Calculated properties

defect complex of a threefold-coordinated vacancy with adjacent titanium and strontium impurities in HfO₂ at Δμ(O) = −1 eV by VASP (HSE06 single points, Freysoldt) → trap depth of the first electron 2.09 eV, structural relaxation energy associated with the first electron 1.08 eV, effective Hubbard U of the defect 0.988 eV, E_bind 2.96 eV